Calculated properties

Calculations on CaMg3Ni2 [P6/mmm] with r2SCAN yield a volume of 19.3 Å³/atom.

With r2SCAN, we obtain for YPt₂Si₂ [#139] an electrons per atom (filled shells, Y 4d) of 2.1, a band centre from the Fermi level (filled shells, Y 4d) of -3.00 eV, an electrons per atom (filled shells, Pt 5d) of 9.0, a band centre from the Fermi level (filled shells, Pt 5d) of -4.36 eV, an electrons per atom (filled shells, Si 3p) of 3.0 and a band centre from the Fermi level (filled shells, Si 3p) of -4.48 eV.

Calculations on Ba₂Pd₆BP [#166] with r2SCAN yield a plasma frequency of 2.27 eV, a rms Fermi velocity of 3.31 ×10⁵ m/s, a resistivity times mean free path of 34.7 ×10⁻¹⁶ Ω m², a lowest plasma frequency of 1.88 eV, a highest plasma frequency of 2.45 eV and a resistivity times mean free path along best axis of 32.1 ×10⁻¹⁶ Ω m².

With r2SCAN, we obtain for La3Ru2Ga3 [C2/m] an elastic constant (C46) of -0.1 GPa.

Calculations on Na₂AgInF₆ [#146] with r2SCAN with spin–orbit coupling yield a valence spin splitting of 21 meV, a valence spin splitting coefficient α of 0.11 eV Å and a conduction spin splitting of 0.00 meV.

Calculations on LuNiO₃ (lutetium nickelate) [#14] with r2SCAN+U yield a mean Bader charge (Lu) of 2.23 e, a mean Bader charge (Ni) of 1.43 e and a mean Bader charge (O) of -1.22 e.

Calculations on K₈I₃Cl₄ [#12] with r2SCAN+rVV10 yield a mean Bader charge (K) of 0.82 e, a mean Bader charge (I) of -0.83 e and a mean Bader charge (Cl) of -0.89 e.

With r2SCAN with spin–orbit coupling, we obtain for RbH3As4O12 [P1] a valence spin splitting of 0.00 meV and a conduction spin splitting of 0.00 meV.

With HSE06, we obtain for MnSi(BO3)2 [R-3] a sizes of the largest moments within atomic spheres (Mn) of 4.36 μB.

With r2SCAN+rVV10, we obtain for Ba₃As₄O [#14] a field gradient Vzz (O) of 1.11 ×10²¹ V/m², a field gradient's asymmetry (O) of 0.16, a quadrupole coupling size (O) of 0.687 MHz and a highest NQR line (O) of 0.205 MHz.

Calculations on Hf₂FeP [#11] with r2SCAN yield a states at Fermi level with spin-orbit coupling of 0.40 per eV per atom and a cohesive energy with spin-orbit coupling of 5.78 eV/atom.

With r2SCAN+U, we obtain for Mo₃(PO₄)₄ [#14] a volume of 13.2 Å³/atom.

With r2SCAN, we obtain for TbAl3 [R-3m] a states at the Fermi level of 0.31 per eV per atom.

With r2SCAN, we obtain for Sc2ZrAl6 [P6/mmm] a states at the Fermi level per eV per atom of its element (Sc 3d) of 0.54, a states at the Fermi level per eV per atom of its element (Zr 4d) of 0.60 and a states at the Fermi level per eV per atom of its element (Al 3p) of 0.14.

Calculations on AuRh₂S₄ [#227] with r2SCAN yield a mean Bader basin volume (Au) of 23.6 Å³, a mean Bader basin volume (Rh) of 14.0 Å³ and a mean Bader basin volume (S) of 18.7 Å³.

With r2SCAN, we obtain for CaIr₂ZnSi [#129] a shear modulus of 58.7 GPa, a Young's modulus of 156 GPa, a Poisson ratio of 0.33, a density of 10.1 g/cm³, a hydrostatic bulk modulus of 151 GPa and a universal anisotropy index of 0.20.